1. N vacancy with 2 H atoms added near the interface between Al2SiO5 and GaN(0001), Ga-face GaN(0001)/Al2SiO5, interface no. 1, 1.5 Å on the GaN side: r2SCAN (remark: one site in one model; the defect moves or rebonds away from this site; includes a wider rearrangement of the stack; the passivant doesn't stay bonded at the defect; an unsure charge correction; not checked against measurements) binding energy (positive if bound) relative to 2 separate atoms of interstitial H 5.1 Å into the GaN (Fermi level at the VBM of GaN) 0.51 eV